Calculated properties

We ran r2SCAN+rVV10+SOC on Sc2AlSi2 (space group C2/m, monoclinic) and found that its average DOS within approximately ±0.4 eV of the Fermi level is 0.437 states/eV per atom. When C-site Ge (Ge_C) (site 3 of 3) in Zr8C4O3 (space group C2/m, monoclinic) (1-in-8 replacement) is calculated with HSE, the average DOS within approximately ±0.4 eV of the Fermi level is 0.272 states/eV per atom. When HfCrSi (space group Pnma) is calculated with r2SCAN+rVV10, the average DOS within approximately ±0.4 eV of the Fermi level is 0.550 states/eV per atom. When a neutral vacancy on the Pd sublattice (V_Pd) in CaPdIn5 (space group P4/mmm, tetragonal) (28 atoms per supercell) is calculated with HSE, the average DOS within approximately ±0.4 eV of the Fermi level is 0.324 states/eV per atom.